Calculated properties

P substituting for Se in Hg4SeTe3 [Pmn21] (1 in 4) was studied in PET-OMat-S (machine-learned potential), where its substitution energy equals 0.96 eV.
Within r2SCAN+rVV10, Sn on the In site in orthorhombic Mg8Ag2In [Imm2, No. 44] (1 in 4) is found to have a substitution energy of -0.10 eV.